DFT results

- atomic Ta on Al-terminated Al3Ta(110) with 6.5 Al per nm² preadsorbed, 1.4 nm² cell: rev-vdW-DF2 (remark: an adsorbed state may be short-lived) net Bader charge on the adsorbate -0.37 e, work function change on adsorption -0.11 eV, highest harmonic wavenumber of the adsorbate 151 cm-1
- Ru(CO)5 adsorbed on Ru(0001) with an O precoverage of 5.0 nm⁻², 1.59 nm² cell: rev-vdW-DF2 (remark: a ligand is bound by another atom than usual; an adsorbed state may be short-lived) net Bader charge on the adsorbate -1.18 e, work function change on adsorption 0.22 eV, highest harmonic wavenumber of the adsorbate 2028 cm-1
- NO adsorbed on Rh(111) with an Cl precoverage of 6.0 nm⁻², 1.01 nm² cell: rev-vdW-DF2 net Bader charge on the adsorbate -0.44 e, work function change on adsorption 0.22 eV, highest harmonic wavenumber of the adsorbate 1512 cm-1
- CH3 adsorbed on Al-terminated RuAl(100) precovered with 14.9 Al per nm², 1.07 nm² cell: rev-vdW-DF2 (remark: the layer is metastable) net Bader charge on the adsorbate -0.69 e, work function change on adsorption 0.02 eV, highest harmonic wavenumber of the adsorbate 3014 cm-1
- HI adsorbed on Mo(321) with an I precoverage of 5.4 nm⁻², 1.11 nm² cell: rev-vdW-DF2 net Bader charge on the adsorbate -0.02 e, work function change on adsorption 0.05 eV, highest harmonic wavenumber of the adsorbate 2105 cm-1
- atomic Cl adsorbed on Ni-terminated δ-Ni2Si(100) (axes b < a < c) precovered with 13.4 Si per nm², 1.05 nm² cell: rev-vdW-DF2 (remark: the surface itself rearranges) net Bader charge on the adsorbate -0.75 e, work function change on adsorption 0.00 eV, highest harmonic wavenumber of the adsorbate 325 cm-1
- cyclo[CCCCCHCH] adsorbed on Si/Ti-terminated Ti5Si3(0001): rev-vdW-DF2 (remark: the program warned about an electronic state) net Bader charge on the adsorbate -2.80 e, work function change on adsorption (one adsorbate per 1.44 nm²) -0.02 eV, highest harmonic wavenumber of the adsorbate 3079 cm-1
- CH2CHCH2* on N/Ti-terminated TiN(100): rev-vdW-DF2 net Bader charge on the adsorbate -0.55 e, work function change on adsorption (one adsorbate per 1.07 nm²) 0.36 eV, highest harmonic wavenumber of the adsorbate 3088 cm-1
- cyclo[CCHCHCHCH] adsorbed on Si-terminated NiSi2(111) precovered with 7.8 O per nm², 1.15 nm² cell: rev-vdW-DF2 (remark: the surface itself rearranges; the layer rearranges into a lower form than its reference; an adsorbed state may be short-lived; the layer has a lower arrangement that the search missed; the search may have missed a lower arrangement of the layer; may include a further rebuilding of the surface) net Bader charge on the adsorbate -1.55 e, work function change on adsorption -0.40 eV, highest harmonic wavenumber of the adsorbate 3123 cm-1
- SiH3Cl adsorbed on the Si-terminated NbSi2(10-12) surface pre-covered by 9.1 Cl nm⁻², 1.53 nm² cell: rev-vdW-DF2 (remark: the surface itself rearranges; the layer rearranges into a lower form than its reference; an adsorbed state may be short-lived; the layer has a lower arrangement that the search missed; the search may have missed a lower arrangement of the layer; may include a further rebuilding of the surface) net Bader charge on the adsorbate 0.01 e, work function change on adsorption -0.12 eV, highest harmonic wavenumber of the adsorbate 2198 cm-1
- N(CH3)2-precovered (3.9 nm⁻²), Si-terminated TaSi2(10-12) with adsorbed SiH2CH3, 1.53 nm² cell: rev-vdW-DF2 (remark: the surface itself rearranges) net Bader charge on the adsorbate -0.49 e, work function change on adsorption -0.11 eV, highest harmonic wavenumber of the adsorbate 3040 cm-1
- adsorbed Ni(CH2CHCH) on Al-terminated NiAl(100): rev-vdW-DF2 net Bader charge on the adsorbate -2.43 e, work function change on adsorption (one adsorbate per 1.0 nm²) -0.13 eV, highest harmonic wavenumber of the adsorbate 3035 cm-1
- CNH2 adsorbed on the Pt (111) facet: rev-vdW-DF2 net Bader charge on the adsorbate 0.07 e, work function change on adsorption (one adsorbate per 1.29 nm²) -0.80 eV, highest harmonic wavenumber of the adsorbate 3537 cm-1
- Al(dmap)(CH3) adsorbed on Al/Cu-terminated θ-CuAl2(101), dmap: 1-dimethylamino-2-propoxide: rev-vdW-DF2 net Bader charge on the adsorbate 0.36 e, work function change on adsorption (one adsorbate per 1.41 nm²) -1.44 eV, highest harmonic wavenumber of the adsorbate 3054 cm-1
- SiH4 adsorbed on a PtSi(011) slab (axes b < a < c), Si-terminated and precovered with 17.7 Pt per nm², 1.58 nm² cell: rev-vdW-DF2 (remark: an adsorbed state may be short-lived; it may split as it lands) net Bader charge on the adsorbate 0.05 e, work function change on adsorption -0.20 eV, highest harmonic wavenumber of the adsorbate 2189 cm-1
- CH3CH(CH3)OH adsorbed on Ir(111) already carrying 7.8 CO adsorbates per square nanometre, 1.03 nm² cell: rev-vdW-DF2 (remark: the layer rearranges into a higher form than its reference, and a lower one may exist) net Bader charge on the adsorbate 0.14 e, work function change on adsorption -0.73 eV, highest harmonic wavenumber of the adsorbate 3503 cm-1
- SiH3SiH2 adsorbed on the Si-terminated CoSi2(111) surface pre-covered by 9.9 Cl nm⁻², 1.12 nm² cell: rev-vdW-DF2 (remark: the surface itself rearranges; the layer rearranges into a lower form than its reference; an adsorbed state may be short-lived; the layer has a lower arrangement that the search missed; may include a further rebuilding of the surface) net Bader charge on the adsorbate 0.18 e, work function change on adsorption -0.08 eV, highest harmonic wavenumber of the adsorbate 2180 cm-1
- ClF3 on bare h-La2O3(0001), coverage 0.83 per nm², intact: r2SCAN+rVV10 (remark: at best metastable, as a reacted form is lower in r2SCAN+rVV10) net Bader charge on the adsorbate -0.53 e, vacuum level shift on adsorption 1.27 eV
- B2H6 adsorbed on OH/H2O-terminated GaN(0001), 3 OH and 1 H2O per 4 top Ga atoms, coverage 0.95 per nm², intact: r2SCAN+rVV10 (remark: the slab has an unscreened polarization field; the surface is metastable, as it has a lower form; at best metastable, as a reacted form is lower in r2SCAN+rVV10) net Bader charge on the adsorbate 0.00 e, vacuum level shift on adsorption 0.02 eV
- atomic H adsorbed on Ru/Si-terminated CsCl-type RuSi(110) precovered with 3.1 Cl per nm², 0.97 nm² cell: rev-vdW-DF2 net Bader charge on the adsorbate -0.15 e, work function change on adsorption -0.04 eV, highest harmonic wavenumber of the adsorbate 1863 cm-1
- aniline adsorbed on clean Re(0001), coverage 0.95 per nm², intact: r2SCAN+rVV10 net Bader charge on the adsorbate -0.60 e, work function change on adsorption -1.51 eV
- SiH2Cl2(ads) on the mixed Ni–Si termination of NiSi(010) (unit cell edges b < a < c): rev-vdW-DF2 (remark: an adsorbate has partly split) net Bader charge on the adsorbate -1.03 e, work function change on adsorption (one adsorbate per 1.16 nm²) -0.21 eV, highest harmonic wavenumber of the adsorbate 2135 cm-1
- PH3 adsorbed on bare Si(111), with adatoms and rest atoms (2×2), coverage 0.65 per nm², intact: r2SCAN+rVV10 (remark: the gap nearly closes, so it's sensitive to the cell and method; some Bader basins are ill defined) net Bader charge on the adsorbate 0.02 e
- hydroxylated bixbyite Y2O3(111) (3.1 bridging OH per nm²) with adsorbed C2H4, coverage 0.52 per nm², intact: r2SCAN+rVV10 net Bader charge on the adsorbate -0.03 e, vacuum level shift on adsorption -0.03 eV